Calculations on a sheet of Sn2SSe (Pmc21) (4 layers) with rev-vdW-DF2 yield a mean nearest-neighbor separation of 2.688 Å, a geometric thickness (center to center of the outermost atoms) of 20.11 Å and an average interlayer spacing of 5.728 Å.